Simulation summary

| Crystal | Symmetry | Theory | V/N [Å3/atom] |
|---|---|---|---|
| ZrHgS2 | C2/c, No. 15 | r²SCAN | 27.0 |